First-principles data

formula; symmetry; case; method; remark; highest-frequency Γ mode without LO–TO splitting [1/cm]
C₃₈H₄₀Cl₆N₆O₂S₂; P-1; P = 1 GPa; rVV10; without LO-TO splitting; 3120
PbInAsSe; R3m; -; SevenNet-0 (machine-learned potential); without LO-TO splitting; 186
ordered Zn₀.₇₅Hg₀.₂₅S₀.₅Se₀.₅; R3m; -; Stillinger-Weber (force field); without LO-TO splitting; 432
HfPdNiGa intermetallic; F-43m; -; MACE-MPA-0 (machine-learned potential); without LO-TO splitting; 167